Simulation summary

With HSE06-D3(BJ)//r²SCAN+rVV10, we obtain for the reaction SiH2I2(g) → SiH2I* + I* (dissociative adsorption) at the two atoms of one dimer (bare Si and bare Si) on otherwise H-covered Si(001)-2×1 (2.36 nm² cell) (remark: not checked against measurements) an adsorption energy before reaction (negative if bound) of -0.91 eV and a reaction energy from separated reactants to product of -3.06 eV.